1. Im-3m Mo(110) on Cmcm InPO4(011): r²SCAN+rVV10 (remark: this method failed a lab check: work of separation) W_sep 2.35 J m⁻²